Compound  System  Functional  Remark  Result
amorphous In-Ga-Zn oxide (In:Ga:Zn = 1:1:4)  16 O atoms (those within 4 Å of the defect) at an O vacancy holding two H (charge 0; as two H on metals; the missing O was bonded to 2 Ga and 1 Zn; nearest metals Zn at 1.9 Å, Ga at 1.9 Å, Ga at 2.1 Å, Ga at 3.0 Å and Ga at 3.1 Å)  r²SCAN  not checked against measurements; a learned potential made the glass; includes a lasting rearrangement of the glass  average defect-induced change in the initial-state O 1s binding energy of the same atoms 0.06 eV
amorphous In-Ga oxide (In:Ga = 3:1)  12 O atoms (those within 4 Å of the defect) at interstitial H (charge -1; as H on metal; nearest metals In at 1.9 Å, In at 2.0 Å, In at 3.2 Å, In at 3.4 Å and In at 3.5 Å)  r²SCAN  not checked against measurements; a learned potential made the glass; usually not the lowest form at this charge; without the cell's charged background, about 0.2 eV higher per unit of positive charge  average defect-induced change in the initial-state O 1s binding energy of the same atoms -0.23 eV
orthorhombic Hf0.5Zr0.5O2(100) slab supported on non-crystalline SiO2  model's 18 O atoms bonded to two Hf and one Zr in the orthorhombic Hf0.5Zr0.5O2 in a stack  PBEsol on HSE06 geometries  atoms' shifts narrowly missed their lab check; one small model of the interface; the alloy is an ordered stand-in  mean initial-state O 1s binding-energy shift (relative to the mean line inside the orthorhombic Hf0.5Zr0.5O2) -0.16 eV; lowest initial-state O 1s binding-energy shift (relative to the mean line inside the orthorhombic Hf0.5Zr0.5O2) -0.51 eV; highest initial-state O 1s binding-energy shift (relative to the mean line inside the orthorhombic Hf0.5Zr0.5O2) 0.05 eV
a-In–Ga–Zn–O with cation ratio In:Ga:Zn = 4:1:1  12 O atoms (those within 4 Å of the defect) at an O vacancy (charge +2; the missing O was bonded to 4 In; nearest metals In at 2.3 Å, In at 2.3 Å, In at 2.5 Å, In at 2.6 Å and Ga at 3.7 Å)  r²SCAN  not checked against measurements; a learned potential made the glass; without the cell's charged background, about 0.2 eV higher per unit of positive charge  average defect-induced change in the initial-state O 1s binding energy of the same atoms 0.42 eV
amorphous In-Ga-Zn oxide (In:Ga:Zn = 2:1:2)  10 O atoms (those within 4 Å of the defect) at interstitial H (charge -1; as H on metal; nearest metals Zn at 1.7 Å, In at 1.8 Å, In at 2.4 Å, In at 3.1 Å and Zn at 3.6 Å)  r²SCAN  not checked against measurements; a learned potential made the glass; usually not the lowest form at this charge; without the cell's charged background, about 0.2 eV higher per unit of positive charge  average defect-induced change in the initial-state O 1s binding energy of the same atoms -0.11 eV
a-InGaZnO4 cooled at a rate of 3 × 10¹² K/s  14 O atoms (those within 4 Å of the defect) at interstitial H (charge -1; as H on metal; nearest metals Ga at 1.7 Å, Zn at 1.9 Å, Ga at 2.4 Å, Ga at 2.6 Å and Ga at 3.2 Å)  r²SCAN  not checked against measurements; a learned potential made the glass; usually not the lowest form at this charge; without the cell's charged background, about 0.2 eV higher per unit of positive charge  average defect-induced change in the initial-state O 1s binding energy of the same atoms -0.20 eV
overlayer of Al2O3 on (001)-oriented In0.5Ga0.5As terminated by arsenic atoms  model's 6 O atoms bonded to four Al in the amorphous Al2O3 in a stack  PBEsol on HSE06 geometries  atoms' shifts narrowly missed their lab check; one small model of the interface; the alloy is an ordered stand-in  avg. initial-state O 1s CLS vs. mean BE in the a-Al2O3 interior 0.37 eV; min. initial-state O 1s CLS (vs. a-Al2O3 interior average) -0.50 eV; highest initial-state O 1s CLS from the average line in the interior of the amorphous Al2O3 0.97 eV
a-In–Ga–Zn–O with cation ratio In:Ga:Zn = 5:1:6  10 O atoms (those within 4 Å of the defect) at an O vacancy (charge 0; the missing O was bonded to 1 In, 1 Ga and 1 Zn; nearest metals Ga at 1.5 Å, Zn at 1.7 Å, In at 2.4 Å, Zn at 3.2 Å and In at 3.7 Å)  r²SCAN  not checked against measurements; a learned potential made the glass  average defect-induced change in the initial-state O 1s binding energy of the same atoms -0.13 eV
a-InGaO (In:Ga = 1:1)  12 O atoms (those within 4 Å of the defect) at interstitial H (charge -1; as H on metal; nearest metals Ga at 1.7 Å, In at 2.0 Å, Ga at 3.3 Å, In at 3.3 Å and In at 3.4 Å)  r²SCAN  not checked against measurements; a learned potential made the glass; usually not the lowest form at this charge; without the cell's charged background, about 0.2 eV higher per unit of positive charge  average defect-induced change in the initial-state O 1s binding energy of the same atoms -0.24 eV
a-In–Ga–Zn–O with cation ratio In:Ga:Zn = 4:2:3  10 O atoms (those within 4 Å of the defect) at interstitial H (charge -1; as H on metal; nearest metals In at 1.8 Å, In at 2.0 Å, Ga at 2.8 Å, Zn at 3.3 Å and Zn at 3.4 Å)  r²SCAN  not checked against measurements; a learned potential made the glass; usually not the lowest form at this charge; includes a lasting rearrangement of the glass; without the cell's charged background, about 0.2 eV higher per unit of positive charge  average defect-induced change in the initial-state O 1s binding energy of the same atoms -0.03 eV
amorphous In-Ga-Zn oxide (In:Ga:Zn = 1:1:2)  12 O atoms (those within 4 Å of the defect) at an O vacancy holding one H (charge +1; as H on metal; the missing O was bonded to 2 In and 2 Zn; nearest metals In at 1.9 Å, Zn at 2.5 Å, In at 2.6 Å, Zn at 3.0 Å and Zn at 3.4 Å)  r²SCAN  not checked against measurements; a learned potential made the glass; without the cell's charged background, about 0.2 eV higher per unit of positive charge  average defect-induced change in the initial-state O 1s binding energy of the same atoms 0.09 eV
a-Ga2O3  11 O atoms (those within 4 Å of the defect) at interstitial H (charge -1; as H on metal; nearest metals Ga at 1.5 Å, Ga at 2.7 Å, Ga at 2.9 Å, Ga at 3.1 Å and Ga at 3.4 Å)  r²SCAN  not checked against measurements; a learned potential made the glass; usually not the lowest form at this charge; without the cell's charged background, about 0.2 eV higher per unit of positive charge  average defect-induced change in the initial-state O 1s binding energy of the same atoms -0.13 eV
amorphous In-Zn oxide (In:Zn = 1:2)  11 O atoms (those within 4 Å of the defect) at an O vacancy (charge +2; the missing O was bonded to 1 In and 3 Zn; nearest metals Zn at 2.0 Å, Zn at 2.2 Å, In at 2.4 Å, Zn at 2.7 Å and Zn at 3.3 Å)  r²SCAN  not checked against measurements; a learned potential made the glass; includes a lasting rearrangement of the glass; without the cell's charged background, about 0.2 eV higher per unit of positive charge  average defect-induced change in the initial-state O 1s binding energy of the same atoms 0.12 eV
a-In–Ga–Zn–O with cation ratio In:Ga:Zn = 3:1:1  12 O atoms (those within 4 Å of the defect) at interstitial H (charge -1; as H on metal; nearest metals In at 1.8 Å, In at 2.2 Å, Ga at 2.9 Å, In at 3.0 Å and Zn at 3.7 Å)  r²SCAN  not checked against measurements; a learned potential made the glass; usually not the lowest form at this charge; includes a lasting rearrangement of the glass; without the cell's charged background, about 0.2 eV higher per unit of positive charge  average defect-induced change in the initial-state O 1s binding energy of the same atoms -0.11 eV
bilayer of a-Al2O3 on top of a-InGaZn4O7  model's 2 O atoms bonded to two Al and one In in the amorphous Al2O3 in a stack  PBEsol on HSE06 geometries  atoms' shifts narrowly missed their lab check; one small model of the interface; includes this model's interface dipole  avg. initial-state O 1s CLS vs. mean BE in the a-InGaZn4O7 interior -0.50 eV; min. initial-state O 1s CLS (vs. a-InGaZn4O7 interior average) -0.77 eV; highest initial-state O 1s CLS from the average line in the interior of the amorphous InGaZn4O7 -0.23 eV
a-GaZnO (Ga:Zn = 1:1)  12 O atoms (those within 4 Å of the defect) at an O vacancy (charge +2; the missing O was bonded to 2 Ga and 1 Zn; nearest metals Ga at 1.9 Å, Ga at 2.0 Å, Zn at 2.2 Å, Zn at 3.1 Å and Ga at 3.2 Å)  r²SCAN  not checked against measurements; a learned potential made the glass; without the cell's charged background, about 0.2 eV higher per unit of positive charge  average defect-induced change in the initial-state O 1s binding energy of the same atoms 0.38 eV
a-InZnO (In:Zn = 1:3)  13 non-hydroxyl O atoms (those within 4 Å of the defect) at interstitial H (charge +1; as a hydroxyl; nearest metals Zn at 2.4 Å, Zn at 2.4 Å, Zn at 2.5 Å, Zn at 2.9 Å and Zn at 2.9 Å)  r²SCAN  not checked against measurements; a learned potential made the glass; without the cell's charged background, about 0.2 eV higher per unit of positive charge  average defect-induced change in the initial-state O 1s binding energy of the same atoms 0.08 eV
amorphous In-Ga-Zn oxide (In:Ga:Zn = 10:1:1)  10 O atoms (those within 4 Å of the defect) at an O vacancy (charge +2; the missing O was bonded to 3 In; nearest metals In at 2.3 Å, In at 2.3 Å, In at 2.5 Å, In at 3.1 Å and In at 3.2 Å)  r²SCAN  not checked against measurements; a learned potential made the glass; without the cell's charged background, about 0.2 eV higher per unit of positive charge  average defect-induced change in the initial-state O 1s binding energy of the same atoms 0.07 eV
a-GaZnO (Ga:Zn = 1:2)  12 O atoms (those within 4 Å of the defect) at an O vacancy (charge 0; the missing O was bonded to 2 Ga and 1 Zn; nearest metals Ga at 1.6 Å, Ga at 1.6 Å, Zn at 2.9 Å, Zn at 3.4 Å and Zn at 3.4 Å)  r²SCAN  not checked against measurements; a learned potential made the glass; includes a lasting rearrangement of the glass  average defect-induced change in the initial-state O 1s binding energy of the same atoms -0.22 eV
a-In–Ga–Zn–O with cation ratio In:Ga:Zn = 1:3:6  11 O atoms (those within 4 Å of the defect) at an O vacancy holding one H (charge +1; as H on metal; the missing O was bonded to 1 Ga and 3 Zn; nearest metals Ga at 1.7 Å, Zn at 2.1 Å, Zn at 2.4 Å, Zn at 2.8 Å and Zn at 3.3 Å)  r²SCAN  not checked against measurements; a learned potential made the glass; without the cell's charged background, about 0.2 eV higher per unit of positive charge  average defect-induced change in the initial-state O 1s binding energy of the same atoms 0.15 eV
amorphous In-Ga-Zn oxide (In:Ga:Zn = 2:1:1)  12 O atoms (those within 4 Å of the defect) at an O vacancy (charge 0; the missing O was bonded to 3 In and 1 Zn; nearest metals Zn at 1.7 Å, In at 2.1 Å, In at 2.1 Å, In at 2.6 Å and In at 3.5 Å)  r²SCAN  not checked against measurements; a learned potential made the glass  average defect-induced change in the initial-state O 1s binding energy of the same atoms -0.07 eV
a-InZnO (In:Zn = 1:1)  10 non-hydroxyl O atoms (those within 4 Å of the defect) at interstitial H (charge -1; as a hydroxyl; nearest metals In at 2.7 Å, In at 2.7 Å, In at 2.9 Å, In at 3.1 Å and Zn at 3.1 Å)  r²SCAN  not checked against measurements; a learned potential made the glass; it may ionize in a larger cell; metals trap two of the electrons, and in HSE06 such forms are almost never as stable as charge +1; includes a lasting rearrangement of the glass; without the cell's charged background, about 0.2 eV higher per unit of positive charge  average defect-induced change in the initial-state O 1s binding energy of the same atoms -0.15 eV
a-In–Ga–Zn–O with cation ratio In:Ga:Zn = 3:1:2  12 O atoms (those within 4 Å of the defect) at an O vacancy (charge 0; the missing O was bonded to 1 In, 1 Ga and 2 Zn; nearest metals Ga at 1.7 Å, In at 1.9 Å, Zn at 2.4 Å, Zn at 2.9 Å and Zn at 2.9 Å)  r²SCAN  not checked against measurements; a learned potential made the glass; includes a lasting rearrangement of the glass  average defect-induced change in the initial-state O 1s binding energy of the same atoms 0.08 eV
bilayer of a-Al2O3 on top of a-InGaZnO4  model's 2 O atoms bonded to two Al and one Zn in the amorphous Al2O3 in a stack  PBEsol on HSE06 geometries  atoms' shifts narrowly missed their lab check; one small model of the interface; the band offset between the layers probably has the wrong sign  avg. initial-state O 1s CLS vs. mean BE in the a-InGaZnO4 interior -0.69 eV; min. initial-state O 1s CLS (vs. a-InGaZnO4 interior average) -0.80 eV; highest initial-state O 1s CLS from the average line in the interior of the amorphous InGaZnO4 -0.58 eV